Computed values

1. Ar at the Σ5 (001) twist GB in bcc Mo, solute coverage of one atom per 0.99 nm²: GGA-PBEsol (remark: only its sign in r2SCAN was checked against measurements) Rice-Wang change in the work of separation per solute atom (negative if embrittling) (solute left where the cleavage finds it) -6.10 eV
2. hydroxylated α-cristobalite SiO2(101) with 4.9 single silanols per nm², reaction Cr(CO)6 → Cr(CO)5* + CO (neutral ligand's displacement), 1.63 nm² surface cell: transition-state theory on rev-vdW-DF2//r2SCAN+rVV10 (remark: not checked against measurements) log10 of the rate constant of crossing the barrier in s⁻¹ (from the adsorbed state, 300 °C) -0.5, log10 of the rate constant of crossing the barrier in s⁻¹ (from the adsorbed state, 400 °C) 1.6
3. Ir(C2H4)2(acac) adsorbed on the Ir(100) surface, acac: acetylacetonate: rev-vdW-DF2 shortest bond from adsorbate Ir to surface Ir 2.65 Å, shortest bond from adsorbate C to surface Ir 2.10 Å, shortest bond from adsorbate H to surface Ir 1.98 Å, shortest bond from adsorbate O to surface Ir 2.04 Å, longest Ir-C bond length within the adsorbate 2.21 Å, longest C-C bond length within the adsorbate 1.52 Å
4. oxidation of the Si-Si bond in the silicon cluster model SiH2F-SiH3 by H2SO5 in aqueous solution, nonconcerted oxidation, 3 additional explicit H₂O, 1 M preformed etchant complex: r2SCAN-D4/SMD//B3LYP-D4 (remark: this method missed its lab check) Gibbs energy barrier at 25 °C (largest rise from the reactants or any minimum reached first) 77.2 kJ/mol, log10 of the Eyring rate per bond in s⁻¹ (25 °C, 1 mol/L of preassociated etchant) -0.7
5. zinc-blende GaP [F-43m, No. 216], Rh_Ga defect, total magnetization (μB): 2 for q = 0, 3 for q = -1, metastable minimum for q = 0: HSE (remark: such values missed their lab check) emission width at 0 K (electron capture at charge 0) 0.16 eV, emission width at 0 K (hole capture at charge -1) 0.15 eV
6. interstitial H near the interface of amorphous HfO2 on amorphous In2O3, 2.1 Å into the amorphous HfO2 from interface 1, bonded to 1 O at charge +1, bonded to 2 Hf + 1 In at charge -1, Fermi level at the VBM of amorphous In2O3, against H2 molecules: HISS (remark: one site in one model; not checked against measurements) formation energy (charge +1) -4.09 eV
7. aminated monoclinic HfO2(001) slab with 3.8 NH2 and 3.8 OH per nm², both in bridge sites, O atom (in HO2; bonded to H and O; donating an H bond to O) of reacted O3 (split into HO2 (with H from the slab, on Hf) and H2NO (with NH2 from the slab, with no bond to the surface)), areal coverage of 0.95 per square nanometer: r2SCAN ΔSCF on r2SCAN+rVV10 geometries (remark: its lab check passed, but had no case like this; the surface is metastable, as it has a lower form; other products may be lower; less sure, as electrons probably drifted into a level that the hole pulls down) core-level O 1s binding energy (from the vacuum level of the adsorbate-free surface, calibrated to one measured line) 537.37 eV, core-level O 1s binding-energy shift (relative to the substrate's own line) 2.66 eV, final-state (screening) part of the O 1s shift (relative to the substrate's own line) 0.86 eV
8. AlAs [F-43m], recoiling Al atom, bonded to 4 As, 144-atom cell at 0 K: r2SCAN molecular dynamics (remark: not checked against measurements) mean threshold displacement energy (for any lasting damage, over 6 random directions) 16.1 eV, lowest threshold displacement energy (for any lasting damage, of 10 directions tried) 8.69 eV, mean threshold displacement energy (for a Frenkel pair, not necessarily of the struck atom, over 6 random directions) 16.1 eV, lowest threshold displacement energy (for a Frenkel pair, not necessarily of the struck atom, of 10 directions tried) 8.69 eV
9. bond-breaking step that turns adsorbed SiClI3 into adsorbed SiClI2 plus iodine adatom on Co/Si-terminated CoSi2(110): r2SCAN+rVV10//rev-vdW-DF2 (remark: not checked against measurements) reaction energy (each species adsorbed separately) -1.71 eV
10. N DB (two Si backbonds) + F near the Si2N2O/Si(001) interface, 3.2 Å from interface 2 on the amorphous Si2N2O side: r²SCAN (remark: one site in one model; the site was built around H, so may be tight; a lower structure may be missing; not checked against measurements) binding energy (positive if bound) relative to a free F atom (Fermi level at the VBM of Si) 2.64 eV, binding energy (positive if bound) relative to a free F atom (Fermi level at mid-gap of Si) 2.26 eV, binding energy (positive if bound) relative to a free F atom (Fermi level at the CBM of Si) 1.88 eV
11. β-N4Si3, Rh_Si defect, charge -1, spin 1, about C1 symmetry, nucleus: N with 2 Si at 1.66 Å and 1 Rh at 1.99 Å, 1.99 Å from the atom with the most spin: HSE isotropic ¹⁴N hyperfine coupling a 6.82 MHz, axial ¹⁴N hyperfine coupling b (A∥ = a + 2b) 2.87 MHz, quadrupole coupling eQVzz/h of ¹⁴N -1.65 MHz, field-gradient asymmetry η 0.30, net spin on the atom (in its Voronoi cell) 0.134 electrons, net s spin on the atom (in its PAW sphere) 0.006 electrons
12. hydroxylated anatase TiO2(001), with 4.7 terminal OH per nm², Cl atom (bonded to Si; accepting an H bond from O) of intact adsorbed SiH2Cl2, coverage 0.78 per nm²: r2SCAN ΔSCF on r2SCAN+rVV10 geometries (remark: not checked against measurements; the real surface's full reconstruction is left out; partly dissociated, with a bond stretched by over 18%) core-level Cl 2p3/2 binding-energy shift (relative to Cl bonded to Si in gaseous SiH2Cl2) -1.10 eV, initial-state part of the Cl 2p3/2 shift (relative to Cl bonded to Si in gaseous SiH2Cl2) 0.32 eV, final-state (screening) part of the Cl 2p3/2 shift (relative to Cl bonded to Si in gaseous SiH2Cl2) -1.42 eV
13. 2H-MoS2 [P63/mmc], N on S's site next to Se on S's site, 2H polytype, at the measured lattice, charge 0, C1 symmetry, local vibrational mode: the highest of 4: RPBE harmonic wavenumber 578 cm-1
14. O vacancy with 2 N in place of 2 O beside it near the interface of orthorhombic Hf0.5Zr0.5O2(100) on amorphous SiO2, in o-Hf0.5Zr0.5O2, 0.3 Å away from interface 1: HISS (remark: one site in one model; shallow levels aren't counted; the defect moves or rebonds away from this site; includes a wider rearrangement of the stack; a more oxidized form may be more stable) stable charge with the Fermi level at the VBM of orthorhombic Hf0.5Zr0.5O2 6 e, stable charge with the Fermi level at the CBM of orthorhombic Hf0.5Zr0.5O2 -2 e
15. SiH2Cl* dissociation into SiH2* + Cl* on ScSi(010) (Sc/Si termination, c < a < b setting): harmonic transition-state theory on r2SCAN+rVV10//rev-vdW-DF2 (remark: the same calculation in rev-vdW-DF2 missed its lab check on barriers) log10 of the forward rate constant in s⁻¹ (200 °C) 12.3, log10 of the forward rate constant in s⁻¹ (300 °C) 12.4, log10 of the forward rate constant in s⁻¹ (400 °C) 12.4, log10 of the backward rate constant in s⁻¹ (300 °C, per site at unit coverages) 1.2
16. MoSSe bilayer undergoing AbA BcB → AbA CaC interlayer sliding, layers Se-Mo-S (lower) and S-Mo-Se (upper) counted from the bottom, 1 GPa out-of-plane compression, bottom-to-top site notation, anions capitalized: DFT-LDA (remark: the same calculation in r2SCAN+rVV10 missed its lab check) width of a shear domain wall (Frenkel-Kontorova model) 2.92 nm
17. (CH3)3CNH2(a) → CH3C(CH2)(CH3)NH2(a) + H(a) on Ru(0001) precovered with 1.3 1,5-COD/nm², 1.59 nm² cell, cod: 1,5-cyclooctadiene: RPBE//rev-vdW-DF2 activation barrier from the adsorbed reactant 0.90 eV
18. SiH3Cl* → SiH2Cl* + H* on I-precovered, Si-terminated Mo3Si(110) (5.9 I/nm²), surface cell area 1.35 nm²: RPBE//rev-vdW-DF2 (remark: the layer rearranges into a higher form than its reference, and a lower one may exist; getting through the layer probably has a higher barrier; the reactant is unbound in this method, so this means little) activation barrier from the adsorbed reactant 1.41 eV
19. ZnO (P63mc) with As on 1.39% of the Zn sites (5.9×10²⁰ cm⁻³), periodic array of neutral dopants, at the undoped r2SCAN lattice, site symmetry m, no spin-orbit coupling: r²SCAN (remark: the same calculation in HSE06 missed its lab check; another form is close in energy, and other methods may prefer it) calculated change in the band gap on doping (between the host-like band edges) 0.150 eV
20. amorphous Ga-Zn oxide (Ga:Zn = 5:1), O atom (bonded to 3 Ga; 2.87 Å from the defect) (the lower in coupling of 2 such) at an O vacancy holding one H (charge +1; as H on metal; the missing O was bonded to 3 Ga and 1 Zn; nearest metals Ga at 1.7 Å, Ga at 2.1 Å, Ga at 2.3 Å, Zn at 2.8 Å and Ga at 3.5 Å): LAK on r2SCAN geometries (remark: such values missed their lab check; a learned potential made the glass) quadrupole coupling C_Q of ¹⁷O 5.22 MHz
21. 4H-CSi, nearest-neighbor Vac_C–P_Si pair, kk configuration on the C and Si sublattices, M = 1 μ_B (q = +2) and 0 μ_B (q = +1), metastable structure at q = +1: r²SCAN (remark: such barriers missed their lab check, and real ones can be far lower) classical capture barrier from the configuration-coordinate curves (electron capture at charge +2) 1.95 eV, Marcus capture barrier (electron capture at charge +2) 1.37 eV, classical capture barrier from the configuration-coordinate curves (hole capture at charge +1) 0.03 eV, Marcus capture barrier (hole capture at charge +1) 0.03 eV
22. tetragonal O3SrTi [I4/mcm, No. 140], Co_Ti defect, charge 0, spin 1/2, about C1 symmetry, nucleus: Ti with 6 O at 1.89 to 2.04 Å, 3.89 Å from the atom with the most spin: r2SCAN on HSE06 geometries (remark: not checked against measurements; some of the distortion may be the host's own) quadrupole coupling eQVzz/h of ⁴⁷Ti 6.02 MHz
23. (111) surface of platinum with 25% of its fcc hollows occupied by oxygen in a 2×2 superstructure, C atom (in C9H9O3Ru; bonded to 3 H and C) of the adsorbed product of the step Ru(dmbd)(CO)3 → C9H9O3Ru* + H* (Ru(dmbd)(CO)3 dissociates at a C-H bond of one of the diene's methyls; dmbd = 2,3-dimethylbutadiene), areal coverage of 0.94 per square nanometer: r2SCAN on r2SCAN+rVV10 geometries (remark: the program warned about the relaxation's electronic state; the product may have lower forms) Bader charge of C (ground state) 0.06 e, Bader charge of C (with the core hole, counting its charge) -1.13 e, adsorbate's gain of Bader electrons with the core hole (which overstates the charge transfer) 0.63
24. hydroxylated hexagonal La2O3(0001) surface with 10.0 OH/nm², reaction O-H* + O-ZrCl3* → (O)2ZrCl2* + HCl (later ligand exchange; following O-H* + ZrCl4 → O-ZrCl3* + HCl; the grafted Zr is bonded to one O and two OH of the surface), 1.20 nm² surface cell: r2SCAN+rVV10 (remark: other bonds change too) zero-point correction to the activation barrier -0.12 eV